| crystal | space group | case | functional | remark | result |
|---|---|---|---|---|---|
| Mo3Se5S | Cm | - | PBE+D3(BJ) | - | average bond length from Se to its 3 closest atoms 2.528 Å; average bond length from S to its 3 closest atoms 2.398 Å |
| RuIr | Pmmn, orthorhombic | - | revPBE | - | D(E) averaged from about 0.2 eV below to about 0.2 eV above EF 0.921 states/eV per atom; ⟨vF⟩ 5.071 10⁵ m/s |
| MoRh | R-3m | Ni substituting for Rh, under -1% of biaxial strain in the (0001) plane ({111} on the underlying cubic axes), 1 in 16 | PET-OMat-S (machine-learned potential) | - | substitution energy 0.4 eV |
| NaAlSi | P4/nmm | neutral Na vacancy, 24-atom cell | PBEsol | - | D(E) averaged from about 0.4 eV below to about 0.4 eV above EF 0.200 states/eV per atom |
| Al5InP4As2 | Cm, monoclinic | - | GFN1-xTB (tight binding) | - | bulk modulus B0 66 GPa |
| ordered In0.5Al0.5Se | - | 2D form | HSE06 | - | theoretical VBM–CBM gap 2.3 eV |
| TiTaSi4 | F222, orthorhombic | neutral Ta-site vacancy (V_{Ta}), supercell of 36 atoms | r2SCAN | - | mean outward displacement of first-shell atoms from the defect site -0.071 Å; largest displacement of a host atom 0.203 Å |
| BiSi2NbO8 | I-4m2, tetragonal | - | PBE | - | atomic volume 12 Å³ per atom |
| Ge5Si | Imm2 | (010) surface, 12.1 Å film, hydrogen-capped | PBE | - | surface formation energy with respect to the bulk and H2 molecules 0.355 J/m^2 |
| NiSi2 | Fm-3m, cubic | (111) slab, thickness t = 15.6 Å | r2SCAN | doubtful: it includes the strain energy of another functional's geometry | γ_surf 1.1 J/m^2 |
| BaTiO3 | Pm, monoclinic | - | PBEsol | - | lattice parameter a 3.968 Å; unit cell dimension b 3.968 Å; c-axis length 4.069 Å |
| MoN | P63/mmc, hexagonal | neutral Mo-site vacancy (V_{Mo}) (site 2 of 2), 32-atom host supercell, N-rich regime | PBEsol | - | defect formation energy -0.9 eV |